Calculations on N2H4/MgO(100), clean surface (adsorbed as the whole molecule, 0.71 per square nanometre) with r2SCAN+rVV10 yield a shortest bond from adsorbate N to surface Mg of 2.37 Å, a maximum change in N–N bond length upon adsorption of 0.006 Å and a maximum change in N–H bond length upon adsorption of 0.005 Å.